c-boron phosphide, iridium-on-boron substitution (Ir_B) by HSE → lowest thermodynamically stable charge state -1 e
ordered Mg₀.₇₅Cd₀.₂₅Te (space group P4̄3m, no. 215), yttrium-on-magnesium substitution (Y_Mg), an ordered alloy by r2SCAN+rVV10 with HSE06 band edges (remark: a further charge may be stable; this method missed its lab check) → lowest thermodynamically stable charge state -1 e
InAl7N8 (space group Cm), Sb on In's site, an ordered alloy by HSE → lowest thermodynamically stable charge state 0.00 e
InAlP2 (space group P-4m2), interstitial Pt by DD-RSH-CAM (remark: a lower state may be missing; this method missed its lab check) → lowest thermodynamically stable charge state 0.00 e
ordered Ga₀.₇₅Al₀.₂₅P (space group P4̄3m, no. 215), iron-on-gallium substitution (Fe_Ga), an ordered alloy by r2SCAN with HSE06 band edges (remark: a further charge may be stable; a charge may not be stable; this method missed its lab check) → lowest thermodynamically stable charge state -2 e
Aurivillius-phase strontium bismuth tantalate (space group Cmc2₁, no. 36), lanthanum-on-bismuth substitution (La_Bi) by r2SCAN with HSE06 band edges (remark: a further charge may be stable) → lowest thermodynamically stable charge state 0.00 e
Bi3SbTe6 (space group R-3m), interstitial C, an ordered alloy by HSE (remark: a lower state may be missing; a further charge may be stable; this method missed its lab check) → lowest thermodynamically stable charge state -2 e
α-germanium telluride, nitrogen-on-tellurium substitution (N_Te) by r2SCAN+rVV10 with HSE06 band edges (remark: a further charge may be stable; this method missed its lab check) → lowest thermodynamically stable charge state -3 e